Calculated properties

- ordered Sb₂Te₀.₅Se₂.₅(001) (P2₁/c): r²SCAN+rVV10 ionization energy 5.23 eV
- Ga₂Al₄As₆H (P1): r²SCAN+rVV10 formation energy -0.41 eV per atom
- La6MoO12 (R-3): DFT-HSE06 computed least direct gap 3.74 eV, computed band gap with spin-orbit coupling 3.69 eV
- NaGaTaN3 (P63mc): DFT-r2SCAN formation energy -0.89 eV per atom
- Ac2MgHfSe6 (P21/c): r²SCAN+rVV10 shear modulus 30 GPa, Young's modulus 78 GPa
- YNiCl (R-3m): r²SCAN+rVV10 formation energy -1.18 eV per atom
- HgAs₂O₆(0001) (P-31m): r²SCAN+rVV10 semilocal ionisation energy 6.63 eV, semilocal electron affinity 5.12 eV
- defect chalcopyrite zinc indium selenide: GLLB-SC computed excess of the least direct gap over the band gap in GLLB-SC 0.00 eV
- Fe2Zn (C2/m), (001) surface: DFT-r2SCAN surface energy 0.92 J/m²
- La₇MgMn₄Fe₃O₂₄ (R3), ion: O, by: vacancy, directions: 3: HSE06 (on a learned potential's structures, which DFT didn't relax again where its forces were small, with any size correction from that potential's own relaxations, and in HSE06's lattice) (remark: here with no correction for the supercell's size) migration barrier for O by vacancies in all three directions, by HSE06 0.70 eV
- FeSi-type osmium monosilicide(210): DFT-r2SCAN surface energy 2.52 J/m²
- La₁₀C₂O₃N₅(31-4) (C2/m): r²SCAN+rVV10 surface energy 0.89 J/m²
- Ac₃Mg₃Ni₂Zn (P-62m): DFT-PBEsol volume 24.0 Å³ per atom
- ordered Hg₀.₅Cd₀.₅ (P6₃/mmc): r²SCAN+rVV10 shear modulus 4 GPa, Young's modulus 11 GPa
- KMgAs (P4/nmm): r²SCAN+rVV10 bulk modulus 32 GPa
- HfTaNbC₃ (C2/c), Cu in dilute solid solution: DFT-r2SCAN heat of solution of Cu 3.13 eV, heat of solution of Cu at saturation 3.13 eV, change of volume by one atom of Cu 8.7 Å³, excess of the heat at saturation over that from the element 0.00 eV